RPBE//r²SCAN+rVV10 run on hydroxylated monoclinic ZrO2(001), with 7.5 bridging OH per nm², etch step *Zr + *OH + HF(g) + NH3(g) → *Zr-F + H2O(g) + NH3(g) (HF turning OH into H2O, with NH3 as the proton's relay), 1.07 nm² cell (remark: not checked against measurements; a better way to the gas may need less; the product is barely a minimum) finished: desorption energy of both gaseous products = 0.60 eV
RPBE//r²SCAN+rVV10 run on α-cristobalite SiO2(101) with 4.9 single silanols per nm², etch step (*O)SiF3 + ClF3(g) → *OClF2 + SiF4(g) (ClF3 breaking the last Si-O back bond; once the site has reacted with 2 HF), 1.63 nm² cell (remark: r2SCAN+rVV10 missed its lab check on barriers; a higher saddle may lie on the way; a lower path may exist; the saddle covers only a later part of the step; the saddle covers only part of the step) finished: reverse barrier (from the adsorbed products) = 1.57 eV